PBEsol run on KBaGeO3F (space group P-6m2) finished: CBM effective mass = 0.54 m_0
HISS run on C14H12F12I2N2 (space group P-1), at 4 GPa (remark: doubtful) finished: CBM effective mass = 6.89 m_0
LDA run on SrS3 (space group Aea2), +2.4% biaxial strain in the (001) plane, other dimensions held finished: CBM effective mass = 0.65 m_0
HISS run on delafossite CuInO2 (space group R-3m) finished: CBM effective mass = 0.48 m_0
r2SCAN+D3(BJ) run on C14H12Cl6Si2 (space group P-1), +0.5% (001) biaxial strain (remark: doubtful) finished: CBM effective mass = 2.48 m_0
TASK run on BaMg2P2O8 (space group P-3), (0001) biaxial strain, ε∥ = -3%, ε⊥ = 0 finished: CBM effective mass = 0.56 m_0
PBEsol run on Mg2GaVO6 (space group R3), in the Mg2InVO6 lattice finished: CBM effective mass = 1.10 m_0
r2SCAN+D4 run on Al7PAs2Sb4 (space group R3m) finished: CBM effective mass = 0.18 m_0
LDA run on BAlN2 (space group Pca21), +3% biaxial strain in the (001) plane finished: CBM effective mass = 0.64 m_0
WC run on orthorhombic tridymite (SiO2) (space group C2221), -2% strain applied along the [100] axis finished: CBM effective mass = 1.03 m_0; vs lab value: SiO2 (amorphous): electron mass = 0.5 m_e (film, tunnelling effective mass, thermally grown thin oxide, Fowler-Nordheim tunnelling)
HSE06 run on Sn2H2Cl4 (space group P21/c), at a pressure of 1 GPa (remark: doubtful) finished: CBM effective mass = 1.27 m_0
GLLB-SC run on ZnTe (space group P6422), at a pressure of 4 GPa finished: CBM effective mass = 0.23 m_0; vs lab value: ZnTe (cubic (Td), F-43m) at ambient pressure: electron mass = 0.12 m_e (single crystal)